solid Mo(C9H14N2)(CO)5 (C9H14N2 has SMILES C=CCN1[C-]=[N+](CC=C)CC1), molecular crystal, space group P21/c, Z = 4 in the primitive cell, hypothetical structure based on the W analogue | rev-vdW-DF2 | mean Mo-C bond length: 2.077 Å | shortest intermolecular O-H contact: 2.47 Å | shortest intermolecular C-H contact: 2.81 Å | shortest intermolecular O-C contact: 3.13 Å